DFT-r2SCAN run on Nb_Hf in the TiN(001)/a-HfO2/TiN(001) stack with 5.2 excess O per nm², distance to the outermost electrode plane 2.6 Å, interface 1, neighbours: 1 N, 7 O, sheet density 8.6×10¹³ cm⁻² (remark: one site in one model; not checked against measurements) finished: formation energy at the electrode's Fermi level (against bcc Nb and hcp Hf) = 2.63 eV
DFT-r2SCAN run on Ti substituting for Hf in a Mo(110)/monoclinic HfO2(010)/Mo(110) stack, distance to the outermost electrode plane 2.6 Å, interface 1, neighbours: 1 Mo, 5 O, sheet density 9.4×10¹³ cm⁻² (remark: one site in one model; not checked against measurements) finished: formation energy at the electrode's Fermi level against hcp Ti and hcp Hf = 0.85 eV